We ran DD-PBE0 on F_O in a-InGaZnO4 (cooling rate 270 K/ps) (O site coordinated by two Ga (1.88, 2.22 Å) and two In (2.18, 2.30 Å) in the pristine host) (remark: a learned potential made the glass; not checked against measurements; one site in one model; may include the glass's own relaxation; includes a lasting rearrangement of the glass) and found that its transition level below conduction band (+1/-1) is 0.03 eV.